Simulation summary

At the HISS level, interstitial O near the interface of amorphous Al2O3 on amorphous InGaZn4O7 (0.7 Å into the amorphous Al2O3 from interface 1, bonded to 1 Al + 3 Zn at charge +1, bonded to 1 Al + 1 Ga + 1 Zn at charge -2) (remark: one site in one model; a metastable level in HSE06; not converged with the cell's size; the same calculation in HSE06 missed its lab check) shows a (-1/-2) charge transition level above the VBM of amorphous InGaZn4O7 of 1.43 eV.

At the HISS level, Si on Hf's site near the interface of amorphous HfO2 on amorphous InGaZn4O7 (2.5 Å into the amorphous HfO2 from interface 1, at a site bonded to 7 O) (remark: one site in one model; includes a wider rearrangement of the stack; involves a charge at which the stack's own anions bond to each other; not converged with the cell's size; the same calculation in HSE06 missed its lab check) shows a (+2/0) charge transition level above the VBM of amorphous InGaZn4O7 of 2.12 eV.